First-principles data

Calculations on monoclinic Mn15CrO32 (space group C2/m) with r2SCAN+U shifted to the HSE06 gap yield a calculated onset–gap separation (E_onset − E_gap) of 0.32 eV, an optical absorption edge at 10 μm⁻¹ (direct transitions only) of 4.03 eV, a direct optical absorption coefficient α at λ = 589 nm of 0.00 per μm and an ideal solar conversion efficiency of a 0.5 micron thick PV cell without phonon-assisted absorption of 8.9 %. With r2SCAN+rVV10, we obtain for rhombohedral Eu2AsI (space group R-3m) an optical dielectric constant (real part, 633 nm) of 7.1 and an imaginary part of the relative permittivity at 633 nm of 2.8. With r2SCAN+U, we obtain for orthorhombic BaYb2NiO5 (space group Immm) a magnetic moment per atom of 0.00 μB/atom. With DFT (r2SCAN), we obtain for monoclinic Na2Si3O7·H2O (space group P2_1/c) a pressure derivative of the band gap of 74.5 meV/GPa, a calculated volume deformation potential of the band gap aV of -3.09 eV, a calculated V(∂Eg^dir/∂V) of -2.85 eV and a modulus of hydrostatic compression of 41.4 GPa.